formula & space group & system & theory & result & lab value \\
\hline
Sr1 Tl3 & P6$_{3}$/mmc & - & r²SCAN & hyperbolic bandwidth 0.00 eV; C* value in CIELAB colour space 4; lightness L* 90; a* (+ red, − green) -1; CIE b* 4; lowest of the three principal plasma energies 4.79 eV & - \\
ordered Zr$_{0.5}$Ti$_{0.5}$O$_{2}$ & Pnc2 & - & GGA-PBEsol & crystal density 5.01 g/cm³ & Zr0.5Ti0.5O2 (orthorhombic, Pbcn): density 5.15 g/cm³ (theoretical density from unit cell) \\
Al1 Sc1 Sn1 & Cmcm & - & r²SCAN & crystal density 5.08 g/cm³; crystal binding energy relative to isolated atoms 4.04 eV atom⁻¹; electronic density of states at the Fermi level N(E$_{F}$) 0.508 per eV per atom & - \\
Cu4 Sn1 Zr1 & F$\bar{4}$3m & - & r²SCAN & crystal density 8.70 g/cm³; energy above the lowest-energy combination of other phases 155 meV/atom; crystal binding energy relative to isolated atoms 4.15 eV atom⁻¹; electronic density of states at the Fermi level N(E$_{F}$) 1.00 per eV per atom & - \\
Li1 Pd1 Tl1 Zr1 & F$\bar{4}$3m & start: r²SCAN & GW (G₀W₀@r2SCAN) & calculated electronic band gap 0.78 eV & - \\
monoclinic Cu$_{2}$GeS$_{3}$ & - & - & HSE & ΔE$_{f}$ -0.43 eV atom⁻¹ & formation enthalpy -213.7 kJ/mol (298 K, EMF) \\
As1 I1 Se1 & P3m1 & - & r2SCAN+rVV10 with independent particles and HSE06's gap & ε$_{∞}$ (IPA) 14.06; polarization anisotropy of the absorption onset 0.00 eV; absorption coefficient at 589 nm 25.11 per μm & - \\
S3 Tm2 & Pnma & - & self-consistent phonons (a learned potential corrected by r2SCAN, on DFT's structure as the potential relaxed it when warm) & mean atomic volume at 600 K by SCPH with an r²SCAN-corrected machine-learned force field 21.02 A^3/atom; anharmonicity score σ^A at 600 K from SCPH using an r2SCAN-corrected MLIP 0.27; degree of anharmonicity σ at 600 K from SCPH with a machine-learned potential corrected to r2SCAN, neglecting zero-point vibrations 0.27 & - \\
Hg1 Pb1 S4 Zr1 & I$\bar{4}$ & - & r2SCAN with spin-orbit coupling & uniaxial spin fraction at the CB edge (r2SCAN) 50 %; r2SCAN spin splitting at the conduction band minimum 469 meV; r2SCAN share of the spin texture along one axis near the VBM 50 %; VBM spin splitting (r2SCAN) 2 meV; r2SCAN k-linear spin-splitting coefficient at the CBM 1.90 eV Å & - \\
H2 Pd3 Sc1 & I4/mmm & - & phonons alone in r2SCAN, at 300 K & electronic mean free path ℓ at T = 300 K calculated with r²SCAN 16.0 nm & - \\
Zn2HfTiN4 & I-4 & - & HSE & calculated electronic band gap 3.02 eV & - \\
B2 Ru1 Sc1 Ti1 & Pmc2$_{1}$ & - & GGA-PBEsol & net magnetization 0.00 Bohr magnetons per atom & - \\
La4 Pa1 Ru2 & C2/c & - & r²SCAN & ΔE$_{f}$ -0.37 eV atom⁻¹ & - \\
Br2 Pb2 Se1 & P$\bar{3}$m1 & - & r2SCAN+rVV10 & highest hole effective mass in any crystal direction 0.92 mₑ; energy separation to the next band at the valence band maximum 1.11 eV; minimum CB to CB+1 separation ΔE$_{min}$ around the CBM 1.31 eV; smallest energy separation to the next band among states near the valence band maximum 0.91 eV; mean effective mass m* of the heavier charge carrier 0.62 mₑ & - \\
antiperovskite Na$_{3}$OBr & - & - & r2SCAN+rVV10 & frequency of the highest optical mode at q = 0 neglecting LO–TO splitting 396 1/cm; strongest IR peak wavenumber 396 1/cm; IR intensity ratio I$_{max}$/ΣI 59 %; integrated molar absorption coefficient of the strongest IR line 657 km/mol per formula unit; total IR intensity per unit volume 12.20 km/mol per Å³ & - \\
Cl4 Ga1 I1 & C2/m & - & rev-vdW-DF2 & crystal density 2.91 g/cm³ & - \\